r²SCAN + transition-state theory predicts that oxygen vacancy in amorphous In–Ga–Zn–O (In:Ga:Zn = 1:4:1) (simulation cell of 174 atoms, sample ID 4) (remark: a learned potential made the glass; not checked against measurements) has a log10 of the defect's diffusivity in cm²/s (at 100 °C, Fermi level at the conduction band minimum, with trapping at charge 0) of -13.2, a log10 of the defect's diffusivity in cm²/s (at 200 °C, Fermi level at the conduction band minimum, with trapping at charge 0) of -10.7, a log10 of the defect's diffusivity in cm²/s (at 300 °C, Fermi level at the conduction band minimum, with trapping at charge 0) of -9.1 and a log10 of the defect's diffusivity in cm²/s (at 400 °C, Fermi level at the conduction band minimum, with trapping at charge 0) of -8.0. HSE06 (relaxed in HSE06) + transition-state theory with r²SCAN prefactors predicts that oxygen vacancy in low-density amorphous InGaZnO4 (4.75 g/cm³) (simulation cell of 168 atoms, sample ID 5) (remark: a learned potential made the glass; not checked against measurements; corrected for the glass's own relaxation) has a log10 of the defect's diffusivity in cm²/s (charge +2, at 100 °C) of -20.9, a log10 of the defect's diffusivity in cm²/s (charge +2, at 200 °C) of -16.8, a log10 of the defect's diffusivity in cm²/s (charge +2, at 300 °C) of -14.2 and a log10 of the defect's diffusivity in cm²/s (charge +2, at 400 °C) of -12.3. HSE06 (relaxed in HSE06) + transition-state theory with r²SCAN prefactors gives V_O defect in amorphous Ga-Zn oxide, Ga/Zn = 2/1 (mean across samples) (remark: a learned potential made the glass; not checked against measurements) a log10 of the defect's diffusivity in cm²/s (at 100 °C, Fermi level at the conduction band minimum, with trapping at charge 0) of -30.7, a log10 of the defect's diffusivity in cm²/s (at 200 °C, Fermi level at the conduction band minimum, with trapping at charge 0) of -24.4, a log10 of the defect's diffusivity in cm²/s (at 300 °C, Fermi level at the conduction band minimum, with trapping at charge 0) of -20.2 and a log10 of the defect's diffusivity in cm²/s (at 400 °C, Fermi level at the conduction band minimum, with trapping at charge 0) of -17.3. r²SCAN + transition-state theory gives V_O defect in amorphous In-Ga oxide, In/Ga = 1/2 (simulation cell of 180 atoms, sample ID 5) (remark: a learned potential made the glass; not checked against measurements) a log10 of the defect's diffusivity in cm²/s (charge +2, at 100 °C) of -14.3, a log10 of the defect's diffusivity in cm²/s (charge +2, at 200 °C) of -11.9, a log10 of the defect's diffusivity in cm²/s (charge +2, at 300 °C) of -10.3 and a log10 of the defect's diffusivity in cm²/s (charge +2, at 400 °C) of -9.2.